Calculated properties

bixbyite indium oxide (Ia-3), Sn atom occupying an In lattice site paired with an O self-interstitial, lowest-energy configuration for each charge state by DFT-HSE06 (remark: not checked against measurements) -> ΔE_form at ε_vol = -1.5% (hydrostatic), q = -1, EF at VBM 93 meV, ΔE_form at ε_vol = +1.5% (hydrostatic), q = -1, EF at VBM -91 meV, formation energy shift for q = -1 at EF = EV under -2% in-plane biaxial strain on (001), energetically preferred orientation 115 meV, formation energy shift for q = -1 at EF = EV under +2% in-plane biaxial strain on (001), energetically preferred orientation -142 meV, change in defect formation energy at -1% strain under uniaxial stress along [110] for charge state -1, most favorable orientation, Fermi level at the VBM -26 meV, change in defect formation energy at +1% strain under uniaxial stress along [110] for charge state -1, most favorable orientation, Fermi level at the VBM -63 meV
cubic zinc sulfide, vanadium atom occupying a Zn lattice site, lowest-energy configuration for each charge state by DFT-HSE06 (remark: not checked against measurements) -> ΔE_form at ε_vol = -1.5% (hydrostatic), q = +1, EF at VBM 36 meV, ΔE_form at ε_vol = +1.5% (hydrostatic), q = +1, EF at VBM -36 meV, formation energy shift for q = +1 at EF = EV under -2% in-plane biaxial strain on (001), energetically preferred orientation 93 meV, formation energy shift for q = +1 at EF = EV under +2% in-plane biaxial strain on (001), energetically preferred orientation 53 meV, change in defect formation energy at -1% strain under uniaxial stress along [110] for charge state +1, most favorable orientation, Fermi level at the VBM 51 meV, change in defect formation energy at +1% strain under uniaxial stress along [110] for charge state +1, most favorable orientation, Fermi level at the VBM 15 meV
wurtzite gallium nitride, F atom occupying a N lattice site paired with a vacancy on the Ga sublattice, lowest-energy configuration for each charge state by DFT-HSE06 (remark: not checked against measurements) -> ΔE_form at ε_vol = -1.5% (hydrostatic), q = -1, EF at VBM 82 meV, ΔE_form at ε_vol = +1.5% (hydrostatic), q = -1, EF at VBM -99 meV, formation energy at -2% (001) biaxial strain relative to the unstrained crystal, charge state -1, Fermi level at the valence band maximum 65 meV, formation energy at +2% (001) biaxial strain relative to the unstrained crystal, charge state -1, Fermi level at the valence band maximum -367 meV, change in defect formation energy at -1% strain under uniaxial stress along [100] for charge state -1, most favorable orientation, Fermi level at the VBM -18 meV, change in defect formation energy at +1% strain under uniaxial stress along [100] for charge state -1, most favorable orientation, Fermi level at the VBM -71 meV
tetragonal HfSiO4 (hafnium silicate) (I41/amd), Ni atom occupying a Hf lattice site, lowest-energy configuration for each charge state by DFT-HSE06 (remark: the supercell may bias an open shell's anisotropy; not checked against measurements) -> ΔE_form at ε_vol = -1.5% (hydrostatic), q = -1, EF at VBM -76 meV, ΔE_form at ε_vol = +1.5% (hydrostatic), q = -1, EF at VBM 54 meV, formation energy at -2% (001) biaxial strain relative to the unstrained crystal, charge state -1, Fermi level at the valence band maximum -288 meV, formation energy at +2% (001) biaxial strain relative to the unstrained crystal, charge state -1, Fermi level at the valence band maximum 86 meV, change in defect formation energy at -1% strain under uniaxial stress along [100] for charge state -1, most favorable orientation, Fermi level at the VBM -75 meV, change in defect formation energy at +1% strain under uniaxial stress along [100] for charge state -1, most favorable orientation, Fermi level at the VBM 18 meV
β-silicon nitride, B atom occupying a Si lattice site paired with a Mg atom occupying a Si lattice site, lowest-energy configuration for each charge state by DFT-HSE06 (remark: the pair may not be bound; not checked against measurements) -> ΔE_form at ε_vol = -1.5% (hydrostatic), q = -3, EF at VBM 91 meV, ΔE_form at ε_vol = +1.5% (hydrostatic), q = -3, EF at VBM -103 meV, formation energy at -2% (001) biaxial strain relative to the unstrained crystal, charge state -3, Fermi level at the valence band maximum 55 meV, change in defect formation energy at -1% strain under uniaxial stress along [100] for charge state -3, most favorable orientation, Fermi level at the VBM -30 meV, change in defect formation energy at +1% strain under uniaxial stress along [100] for charge state -3, most favorable orientation, Fermi level at the VBM -78 meV
α-alumina, Y atom occupying an Al lattice site paired with H at an interstitial site, lowest-energy configuration for each charge state by DFT-HSE06 (remark: not checked against measurements) -> ΔE_form at ε_vol = -1.5% (hydrostatic), q = -1, EF at VBM 445 meV, ΔE_form at ε_vol = +1.5% (hydrostatic), q = -1, EF at VBM -434 meV, formation energy at -2% (001) biaxial strain relative to the unstrained crystal, charge state -1, Fermi level at the valence band maximum 1106 meV, formation energy at +2% (001) biaxial strain relative to the unstrained crystal, charge state -1, Fermi level at the valence band maximum -1268 meV, change in defect formation energy at -1% strain under uniaxial stress along [100] for charge state -1, most favorable orientation, Fermi level at the VBM 186 meV, change in defect formation energy at +1% strain under uniaxial stress along [100] for charge state -1, most favorable orientation, Fermi level at the VBM -229 meV
HfZrO4 (Pc), C on O's site next to Sc on Hf's site, an ordered alloy, in its lowest form at each charge by DFT-HSE06 (remark: not checked against measurements) -> ΔE_form at ε_vol = -1.5% (hydrostatic), q = -1, EF at VBM 135 meV, ΔE_form at ε_vol = +1.5% (hydrostatic), q = -1, EF at VBM -139 meV, formation energy at -2% (001) biaxial strain relative to the unstrained crystal, charge state -1, Fermi level at the valence band maximum 78 meV, formation energy at +2% (001) biaxial strain relative to the unstrained crystal, charge state -1, Fermi level at the valence band maximum -173 meV, change in defect formation energy at -1% strain under uniaxial stress along [100], charge state -1, Fermi level at the VBM -89 meV, change in defect formation energy at +1% strain under uniaxial stress along [100], charge state -1, Fermi level at the VBM 73 meV
zinc-blende gallium arsenide (F-43m), Ta atom occupying a Ga lattice site, lowest-energy configuration for each charge state by DFT-HSE06 -> formation energy relative to the unstrained crystal at -1.5% hydrostatic volume strain, defect charge 0 54 meV, formation energy relative to the unstrained crystal at +1.5% hydrostatic volume strain, defect charge 0 -51 meV, E_f(ε) − E_f(0) for charge state q = 0, biaxial strain ε = -2% in the (001) plane, most favorable orientation 71 meV, E_f(ε) − E_f(0) for charge state q = 0, biaxial strain ε = +2% in the (001) plane, most favorable orientation -86 meV, ΔE_form (-1% strain, uniaxial stress ∥ [110], q = 0, most stable orientation) 18 meV, ΔE_form (+1% strain, uniaxial stress ∥ [110], q = 0, most stable orientation) -21 meV
4H-SiC (P63mc), Al on Si's site next to F on C's site, in its lowest form at each charge by DFT-HSE06 (remark: not checked against measurements) -> formation energy relative to the unstrained crystal at -1.5% hydrostatic volume strain, defect charge 0 151 meV, formation energy relative to the unstrained crystal at +1.5% hydrostatic volume strain, defect charge 0 -153 meV, strain-induced shift in formation energy under -2% in-plane biaxial strain on (001), charge state q = 0 60 meV, strain-induced shift in formation energy under +2% in-plane biaxial strain on (001), charge state q = 0 -211 meV, ΔE_form (-1% strain, uniaxial stress ∥ [100], q = 0, most stable orientation) -76 meV, ΔE_form (+1% strain, uniaxial stress ∥ [100], q = 0, most stable orientation) -82 meV
α-quartz germanium dioxide (P3121), Hf atom occupying a Ge lattice site paired with a vacancy on the O sublattice, lowest-energy configuration for each charge state by DFT-HSE06 (remark: not checked against measurements) -> ΔE_form at ε_vol = -1.5% (hydrostatic), q = +2, EF at VBM 20 meV, ΔE_form at ε_vol = +1.5% (hydrostatic), q = +2, EF at VBM -15 meV, formation energy at -2% (001) biaxial strain relative to the unstrained crystal, charge state +2, Fermi level at the valence band maximum 3 meV, formation energy at +2% (001) biaxial strain relative to the unstrained crystal, charge state +2, Fermi level at the valence band maximum 45 meV, change in defect formation energy at -1% strain under uniaxial stress along [100] for charge state +2, most favorable orientation, Fermi level at the VBM -12 meV, change in defect formation energy at +1% strain under uniaxial stress along [100] for charge state +2, most favorable orientation, Fermi level at the VBM 9 meV
wurtzite aluminum nitride (P63mc), Sc atom occupying an Al lattice site paired with a N self-interstitial, lowest-energy configuration for each charge state by DFT-HSE06 (remark: not checked against measurements) -> ΔE_form at ε_vol = -1.5% (hydrostatic), q = -1, EF at VBM 334 meV, ΔE_form at ε_vol = +1.5% (hydrostatic), q = -1, EF at VBM -326 meV, formation energy at -2% (001) biaxial strain relative to the unstrained crystal, charge state -1, Fermi level at the valence band maximum 1144 meV, formation energy at +2% (001) biaxial strain relative to the unstrained crystal, charge state -1, Fermi level at the valence band maximum -1111 meV, change in defect formation energy at -1% strain under uniaxial stress along [100] for charge state -1, most favorable orientation, Fermi level at the VBM 200 meV, change in defect formation energy at +1% strain under uniaxial stress along [100] for charge state -1, most favorable orientation, Fermi level at the VBM -209 meV
α-quartz silica, Sn atom occupying a Si lattice site paired with a vacancy on the Si sublattice, lowest-energy configuration for each charge state by DFT-HSE06 (remark: depends on the cell's size; not checked against measurements) -> formation energy relative to the unstrained crystal at -1.5% hydrostatic volume strain, defect charge 0 -17 meV, strain-induced shift in formation energy under -2% in-plane biaxial strain on (001), charge state q = 0 95 meV, ΔE_form (-1% strain, uniaxial stress ∥ [100], q = 0, most stable orientation) -13 meV